Within PBE, monoclinic Co2Cu (No. 12) is found to have a density of electronic states g(E) within roughly 0.2 eV on either side of the Fermi level of 0.868 states/eV per atom, a spin polarization P close to the Fermi level of -62.38 % and a maximum local spin moment of 1.594 μ_B.

Within PBEsol, an orthorhombic ordered Zr0.2Ti0.8N(0 0 1) slab (No. 71) (t_film = 22.8 Å) is found to have an electron work function of 3.0 eV.

Within vdW-DF, the (10-10) surface of TaMoN2 (P-3m1) (5.0 Å film) (remark: doubtful) is found to have a density of electronic states g(E) within roughly 0.2 eV on either side of the Fermi level of 0.367 states/eV per atom.

Within PBE, a neutral vacancy on the nitrogen sublattice (V_N) (site 3 of 4) in orthorhombic W5MoN6 (No. 25) (24-atom supercell) is found to have a density of electronic states g(E) within roughly 0.4 eV on either side of the Fermi level of 0.461 states/eV per atom.